{"formula": "Mg2Y3 intermetallic", "sg": "P4/mmm, tetragonal", "case": "(110) surface, 10.4 Å film", "xc": "HSE06", "work function [eV]": 3.35}
{"formula": "AuCu2NiSn2 intermetallic", "sg": "C2/m, monoclinic", "case": "(100) surface, 19.5 Å film", "xc": "r2SCAN", "work function [eV]": 4.57}
{"formula": "CoCu4", "case": "(0001) film, about 10 Å thick ({111} on the underlying cubic axes), with Ag for the outermost Cu", "xc": "rVV10+SOC", "work function [eV]": 4.90}
{"formula": "LaCu2Zn4 intermetallic", "sg": "I4/mmm, tetragonal", "case": "(101) surface, 8.0 Å film", "xc": "HSE06", "work function [eV]": 4.37}